DFT results

ScPS2 in Cm, monoclinic was studied in r2SCAN, where its ΔEf equals -1.33 eV per atom.
BaZnIn3 in I4mm was studied in PBEsol, where its ΔEf equals -0.39 eV per atom.
Within r2SCAN, CaSnSe2 in P4/mmm, tetragonal is found to have a ΔEf of -1.37 eV per atom.
Co2Ni2GePb in P4mm, tetragonal was studied in MACE-MPA-0 (machine-learned potential), where its ΔEf equals 0.18 eV per atom.
Ti2InAl in P4/mmm was studied in WC, where its ΔEf equals -0.30 eV per atom.
Within r2SCAN, ordered In0.5Al0.5P0.25As0.75 in P3m1, trigonal is found to have a ΔEf of -0.49 eV per atom.
Within SG4, SrAuH3 in R3m, rhombohedral is found to have a ΔEf of -0.29 eV per atom.
Within HSE06, Ca3Pd2Au in P4/mmm is found to have a ΔEf of -0.75 eV per atom.
Within HSE06, TaNbC in Cm, monoclinic is found to have a ΔEf of -0.69 eV per atom.
YInCO in P63mc, hexagonal was studied in MACE-MPA-0+D3(BJ) (machine-learned potential), where its ΔEf equals -1.21 eV per atom.
Within HSE06, Sr3Ti2ZrO9 in P-3m1, trigonal is found to have a ΔEf of -3.31 eV per atom.
Hf4GaPC2 in P-6m2, hexagonal was studied in AM05, where its ΔEf equals -0.98 eV per atom.
SnHfO3 in R3m, rhombohedral was studied in SevenNet-0 (machine-learned potential), where its ΔEf equals -2.58 eV per atom.
Within PBEsol, BaSr2CaSeS3 in Pm is found to have a ΔEf of -2.12 eV per atom.
NaHfS2 in R-3m was studied in r2SCAN+SOC, where its ΔEf equals -1.69 eV per atom.
Within LAK, Ti2Al in P63/mmc, hexagonal is found to have a ΔEf of -0.35 eV per atom.
ordered Ta0.25Nb0.75N in Cm, monoclinic was studied in r2SCAN+rVV10, where its ΔEf equals -1.38 eV per atom.
Within r2SCAN, VTa4NbC6 in P-3m1, trigonal is found to have a ΔEf of -0.69 eV per atom.
AlHf2Ti in P4/mmm, tetragonal was studied in HSE06, where its ΔEf equals -0.15 eV per atom.
Within HSE06, LaYV2O8 in I-4m2 is found to have a ΔEf of -3.15 eV per atom.
Within MACE-MPA-0 (machine-learned potential), Sr2PdPtH8 in C2/m, monoclinic is found to have a ΔEf of -0.52 eV per atom.
LaAlPAs in R3m was studied in HSE06, where its ΔEf equals -0.83 eV per atom.
ordered Zr0.5Ti0.5S2 in Imma, orthorhombic was studied in SevenNet-0 (machine-learned potential), where its ΔEf equals -1.37 eV per atom.
HfAu4Ag in C2/m, monoclinic was studied in AM05, where its ΔEf equals -0.31 eV per atom.
Within HSE06, InGeSb in Cm, monoclinic is found to have a ΔEf of 0.23 eV per atom.
Within PBEsol+D3(BJ), GaAl6Sb7 in R3m, rhombohedral is found to have a ΔEf of -0.02 eV per atom.
Within RPA@r2SCAN, Ti2VMo2 in R-3m is found to have a ΔEf of -0.06 eV per atom.
MgSc2In in Cmcm, orthorhombic was studied in PET-OMAD-S (machine-learned potential), where its ΔEf equals -0.33 eV per atom.
Within PBEsol, In2AlGaN3As in Cm, monoclinic is found to have a ΔEf of -0.20 eV per atom.
Within LDA, TiAs2O6F2 in P-3, trigonal (remark: doubtful: it includes the strain energy of another functional's geometry) is found to have a ΔEf of -2.08 eV per atom.
Within HSE06, β-Ti3Au (remark: doubtful: it includes the strain energy of another functional's geometry) is found to have a ΔEf of -0.35 eV per atom.
Within r2SCAN, Hf2MoAg in P4/mmm, tetragonal is found to have a ΔEf of -0.09 eV per atom.